With SCAN, we obtain for hexagonal ordered W0.5Mo0.5N [P-6m2] (P-6m2 ordering, 6% unlike pairs) (remark: doubtful: it includes the strain energy of another functional's geometry) a formation energy of -0.3 eV atom⁻¹.

Calculations on Cr2Nb4C3 [P-3m1] with PET-OMat-S (machine-learned potential) yield a formation energy of -0.3 eV atom⁻¹.

With GGA-PBE, we obtain for HfSiC2 [P63mc] (remark: doubtful: it includes the strain energy of another functional's geometry) a formation energy of 0.0 eV atom⁻¹.

Calculations on trigonal TiSn2SSe5 [P3m1] with DFT-LDA yield a formation energy of -0.6 eV atom⁻¹.

Calculations on cubic La2Mn2O7 [Fd-3m] with r²SCAN+rVV10 (remark: doubtful: it includes the strain energy of another functional's geometry) yield a formation energy of -2.9 eV atom⁻¹.

Calculations on Ag2Nb2O3Se3 [R3] with WC (remark: doubtful: it includes the strain energy of another functional's geometry) yield a formation energy of -1.1 eV atom⁻¹.

With rev-vdW-DF2, we obtain for trigonal Ge2TiSbTe5 [P3m1] a formation energy of -0.2 eV atom⁻¹.

With r²SCAN, we obtain for Sr2HfZrO6 [I4/m] a formation energy of -3.6 eV atom⁻¹.

Calculations on rhombohedral KLiNb2O6 [R32] with MACE-MPA-0 (machine-learned potential) yield a formation energy of -2.5 eV atom⁻¹.

With MACE-MPA-0 (machine-learned potential), we obtain for tetragonal Hf2MoN3 [I4/mmm] a formation energy of -1.3 eV atom⁻¹.

With PET-OMat-S (machine-learned potential), we obtain for Al3PAs2 [C222] a formation energy of -0.5 eV atom⁻¹.

With DFT-LDA, we obtain for tetragonal Sr2ZrRuO6 [P4/mbm] a formation energy of -3.0 eV atom⁻¹.

With DFT-LDA, we obtain for rhombohedral Na2LiOs2O6 [R-3] (remark: doubtful: it includes the strain energy of another functional's geometry) a formation energy of -1.6 eV atom⁻¹.

Calculations on rhombohedral PbIn2ZrO6 [R32] with GGA-PBE yield a formation energy of -1.8 eV atom⁻¹.

Calculations on tetragonal NbZr2GeO8 [P-4m2] with MACE-MPA-0 (machine-learned potential) yield a formation energy of -2.7 eV atom⁻¹.

Calculations on rhombohedral In2Ga3PAs4 [R3m] with GGA-PBEsol yield a formation energy of -0.3 eV atom⁻¹.

Calculations on orthorhombic Zn3CTe [Pmmm] with GGA-PBE (remark: doubtful: it includes the strain energy of another functional's geometry) yield a formation energy of 0.4 eV atom⁻¹.

Calculations on trigonal Cd3SSeTe [P3m1] with PET-MAD-S 1.6 (machine-learned potential) yield a formation energy of -0.7 eV atom⁻¹.

Calculations on orthorhombic ordered In0.25Ga0.75Sb [Amm2] with GGA-PBEsol yield a formation energy of -0.1 eV atom⁻¹.

With revPBE, we obtain for Ni2CuPb [P3m1] (remark: doubtful: it includes the strain energy of another functional's geometry) a formation energy of 0.3 eV atom⁻¹.

With r²SCAN, we obtain for orthorhombic WTiC [Pna21] a formation energy of -0.5 eV atom⁻¹.

Calculations on cubic ordered Na0.75Li0.25Cl [P-43m] with MS2 yield a formation energy of -1.9 eV atom⁻¹.

Calculations on cubic ScPb2PTe6 [Fm-3m] with SCAN (remark: doubtful: it includes the strain energy of another functional's geometry) yield a formation energy of 0.0 eV atom⁻¹.

Calculations on triclinic TlKAs2F12 [P-1] with PET-MAD-S 1.6 (machine-learned potential) yield a formation energy of -2.5 eV atom⁻¹.

Calculations on orthorhombic CaBiI [Fmmm] with PET-OMat-S (machine-learned potential) yield a formation energy of -0.9 eV atom⁻¹.

With PET-MAD-S 1.6 (machine-learned potential), we obtain for tetragonal CsY2CAs [P4mm] a formation energy of -0.5 eV atom⁻¹.

With GGA-PBE, we obtain for monoclinic Ge11Sn [Cm] a formation energy of 0.0 eV atom⁻¹.

Calculations on rhombohedral MnPtO3 [R3c] with GGA-PBEsol yield a formation energy of -0.9 eV atom⁻¹.

Calculations on tetragonal Zr2Zn [I4/mmm] with r²SCAN (remark: doubtful: it includes the strain energy of another functional's geometry) yield a formation energy of -0.2 eV atom⁻¹.

With PET-OMAD-S (machine-learned potential), we obtain for orthorhombic PtAuSn8 [C222] a formation energy of -0.2 eV atom⁻¹.

Experimentally, InSb (F-43m) has a formation enthalpy of -30.5 kJ/mol (298.15 K). Calculations on zinc-blende InSb [F-43m] with PET-MAD-S 1.6 (machine-learned potential) yield a formation energy of -0.2 eV atom⁻¹.

With DFT-LDA, we obtain for cubic TiAl3N4 [P-43m] a formation energy of -1.6 eV atom⁻¹.